Crystal  System  Functional  Remark  Result
methylated a-SiO2 slab modeling SiOCH, bearing 2.8 Si-CH3 groups and 1.4 OH groups per nm²  reaction O-H* + Hf(NMe2)4 → O-Hf(NMe2)3* + HNMe2 (Hf(NMe2)4 = tetrakis(dimethylamido)hafnium) at a full inhibitor layer of acetic acid (bound by AcOH + OH* → C2H3O2* + H2O; 0.7 per nm²), 1.45 nm² supercell, gas pressure 10 Pa  transition-state theory on rev-vdW-DF2//r²SCAN+rVV10  not checked against measurements; from a constrained structure, not a true saddle; one patch of a glass that a learned potential made; the slab may have a lower form; the top may be a constrained point on the way into the layer; with estimated vibrations  log10 of the net rate per site in s⁻¹, ignoring competing reactions (150 °C) -4.4; log10 of the net rate per site in s⁻¹, ignoring competing reactions (250 °C) -4.6; log10 of the net rate per site in s⁻¹, ignoring competing reactions (350 °C) -4.7
amorphous Si3N4 with surface densities of 4.3 NH2 and 4.3 NH per nm²  reaction N-H* + MoCl5 → N-MoCl4* + HCl at a full inhibitor layer of hexafluoroacetylacetone (enol) (bound by Hhfac + NH2* → C5HO2F6* + NH3; 1.7 per nm²), less one molecule per cell,, 1.16 nm² supercell, gas pressure 10 Pa  transition-state theory on optB88-vdW//r²SCAN+rVV10  not checked against measurements; its edge-sharing tetrahedra may be unusually reactive; one patch of a glass that a learned potential made; the slab has a lower form; with estimated vibrations  log10 of the net rate per site in s⁻¹, ignoring competing reactions (250 °C) 1.5; log10 of the net rate per site in s⁻¹, ignoring competing reactions (400 °C) 1.0; log10 of the net rate per site in s⁻¹, ignoring competing reactions (550 °C) 0.7
bare Ru(0001) surface  reaction Hf(MeCp)2Me(OMe) → C14H19HfO* + H* (by C-H scission; Hf(MeCp)2Me(OMe) = methoxo(methyl)bis(methylcyclopentadienyl)hafnium) at a full inhibitor layer of bis(dimethylamino)dimethylsilane (bound by SiMe2(NMe2)2 → SiC6H17N2* + ½ H2; 1.9 per nm²), 1.57 nm² supercell, gas pressure 10 Pa  transition-state theory on rev-vdW-DF2//r²SCAN+rVV10  not checked against measurements; assumes that the H is carried off; the inhibitors move aside, over an unknown barrier; with estimated vibrations  log10 of the net rate per site in s⁻¹, ignoring competing reactions (150 °C) -15.6; log10 of the net rate per site in s⁻¹, ignoring competing reactions (250 °C) -13.5; log10 of the net rate per site in s⁻¹, ignoring competing reactions (350 °C) -12.0
hydroxylated monoclinic ZrO2(-111), with 4.5 bridging OH per nm²  reaction [C4H9O]* + Ru(tmm)(CO)3 → [C4H9O]Ru(tmm)(CO)2* + CO (Ru(tmm)(CO)3 = tricarbonyl(trimethylenemethane)ruthenium) at a full inhibitor layer of butanal (bound by butanal + H* → C4H9O*; 3.0 per nm²), 1.33 nm² cell, gas at 10 Pa  transition-state theory on ωB97M-V//r²SCAN+rVV10  not checked against measurements; an unconfirmed saddle; the separated products may be too high; with estimated vibrations  log10 of the net rate per site in s⁻¹, ignoring competing reactions (150 °C) -14.8; log10 of the net rate per site in s⁻¹, ignoring competing reactions (250 °C) -12.0; log10 of the net rate per site in s⁻¹, ignoring competing reactions (350 °C) -10.2
amorphous Al2O3 with 7.2 OH/nm²  reaction O-H* + MoCl5 → O-MoCl4* + HCl at a full inhibitor layer of hexafluoroacetylacetone (enol) (bound by Hhfac + OH* → C5HO2F6* + H2O; 2.7 per nm²), 1.11 nm² supercell, gas pressure 10 Pa  transition-state theory on r²SCAN+rVV10  not checked against measurements; one patch of a glass that a learned potential made; the slab has a lower form; with estimated vibrations  log10 of the net rate per site in s⁻¹, ignoring competing reactions (250 °C) -18.6; log10 of the net rate per site in s⁻¹, ignoring competing reactions (400 °C) -15.0; log10 of the net rate per site in s⁻¹, ignoring competing reactions (550 °C) -12.7
amorphous HfO2 with 6.7 OH/nm²  reaction O-H* + MoO2Cl2 → O-MoO2Cl* + HCl at a full inhibitor layer of aniline (bound by aniline + OH* → C6H6N* + H2O; 4.2 per nm²), less one molecule per cell,, 1.19 nm² supercell, gas pressure 10 Pa  transition-state theory on r²SCAN+rVV10  not checked against measurements; a higher saddle may lie on the way; one patch of a glass that a learned potential made; with estimated vibrations  log10 of the net rate per site in s⁻¹, ignoring competing reactions (250 °C) -0.7; log10 of the net rate per site in s⁻¹, ignoring competing reactions (400 °C) -0.8; log10 of the net rate per site in s⁻¹, ignoring competing reactions (550 °C) -0.9
clean TiN(100)  reaction Ru(EtCp)2 → C14H17Ru* + H* (by C-H scission, on the surface's metal atoms; Ru(EtCp)2 = bis(ethylcyclopentadienyl)ruthenium) at a full inhibitor layer of ethanol (bound by EtOH → C2H5O* + ½ H2; 6.7 per nm²), 1.78 nm² supercell, gas pressure 10 Pa  transition-state theory on rev-vdW-DF2//r²SCAN+rVV10  not checked against measurements; assumes that the H is carried off; no saddle was found; other bonds change too; the products lie above the transition state; with estimated vibrations  log10 of the net rate per site in s⁻¹, ignoring competing reactions (150 °C) -24.2; log10 of the net rate per site in s⁻¹, ignoring competing reactions (250 °C) -19.8; log10 of the net rate per site in s⁻¹, ignoring competing reactions (350 °C) -16.7
bare Mo(110) surface  reaction MoO2(acac)2 → C10H13MoO6* + H* (by C-H scission; MoO2(acac)2 = bis(acetylacetonato)dioxomolybdenum) at a full inhibitor layer of acetylacetone (enol) (bound by Hacac → C5H7O2* + ½ H2; 3.3 per nm²), less one molecule per cell,, 1.54 nm² supercell, gas pressure 10 Pa  transition-state theory on r²SCAN+rVV10  not checked against measurements; assumes that the H is carried off; the inhibitors move aside, over an unknown barrier; with estimated vibrations  log10 of the net rate per site in s⁻¹, ignoring competing reactions (150 °C) 4.1; log10 of the net rate per site in s⁻¹, ignoring competing reactions (250 °C) 4.1; log10 of the net rate per site in s⁻¹, ignoring competing reactions (350 °C) 4.1